{"compound": "elemental rhodium", "space_group": "No. 225", "system": "[100] tensile deformation with full transverse and shear relaxation", "method": "DFT-PBEsol", "remark": "past the first instability in r2SCAN", "true tensile stress (at 27.5% tensile strain) [GPa]": 39.9, "true tensile stress (at 30% tensile strain) [GPa]": 40.3, "true tensile stress (at 32.5% tensile strain) [GPa]": 40.3, "true tensile stress (at 35% tensile strain) [GPa]": 39.9, "true tensile stress (at 37.5% tensile strain) [GPa]": 39.3}
{"compound": "aluminium nitride", "space_group": "No. 186", "system": "ordered substitutional alloy with B occupying 1/2 of the Al sites, wurtzite, charge-neutral AlBN2 supercell, space group P3m1, B occupying entire (0001) planes, uniaxial tension along [0001], other stress components relaxed", "method": "RPBE", "true tensile stress (at 14.1% tensile strain) [GPa]": 49.8, "true tensile stress (at 15% tensile strain) [GPa]": 49.7, "true tensile stress (at 16.2% tensile strain) [GPa]": 48.4, "true tensile stress (at 17.5% tensile strain) [GPa]": 46.3}
{"compound": "titanium(III) nitride", "space_group": "No. 225", "system": "constant hydrostatic P = 4 GPa, tension ∥ [111], other σ_ij relaxed, σ and ε referenced to the state under P alone", "method": "DFT-r2SCAN", "remark": "past the first instability in r2SCAN", "true tensile stress (at 47.5% tensile strain) [GPa]": 114.8}
{"compound": "Al", "space_group": "Fm-3m", "system": "in uniaxial strain normal to (111), lateral lattice held", "method": "RPBE", "remark": "past the first instability in r2SCAN", "true tensile stress (at 18% tensile strain) [GPa]": 9.93, "true tensile stress (at 21% tensile strain) [GPa]": 10.3, "true tensile stress (at 24% tensile strain) [GPa]": 10.4, "true tensile stress (at 27% tensile strain) [GPa]": 10.5, "true tensile stress (at 30% tensile strain) [GPa]": 10.4, "true tensile stress (at 33% tensile strain) [GPa]": 10.2}
{"compound": "ruthenium monoaluminide", "space_group": "No. 221", "system": "[110] tensile deformation with full transverse and shear relaxation", "method": "DFT-PBEsol", "true tensile stress (at 15% tensile strain) [GPa]": 31.5}
{"compound": "elemental silicon", "space_group": "No. 227", "system": "ordered substitutional alloy with B occupying 1/32 of the Si sites, electrically neutral I-43m cell of Si31B, tensile test along [111], fully relaxed apart from the imposed strain", "method": "DFT-r2SCAN", "remark": "past the peak, where the crystal may have given way", "true tensile stress (at 17.2% tensile strain) [GPa]": 19.6}
{"compound": "NiAl", "space_group": "Pm-3m", "system": "in tension along [100], other stresses relaxed", "method": "RPBE", "true tensile stress (at 30% tensile strain) [GPa]": 17.0, "true tensile stress (at 32.5% tensile strain) [GPa]": 19.7, "true tensile stress (at 35% tensile strain) [GPa]": 22.5, "true tensile stress (at 37.5% tensile strain) [GPa]": 25.1}
{"compound": "cobalt disilicide", "space_group": "No. 225", "system": "CaF2 structure, [100] tensile test at a constant negative hydrostatic pressure of magnitude 2 GPa, other stresses relaxed, stress and strain zeroed at that pressure", "method": "DFT-PBEsol", "remark": "past the first instability in r2SCAN", "true tensile stress (at 45% tensile strain) [GPa]": 38.0, "true tensile stress (at 47.5% tensile strain) [GPa]": 38.6, "true tensile stress (at 50% tensile strain) [GPa]": 38.9, "true tensile stress (at 52.5% tensile strain) [GPa]": 39.0, "true tensile stress (at 55% tensile strain) [GPa]": 39.1, "true tensile stress (at 57.5% tensile strain) [GPa]": 39.1}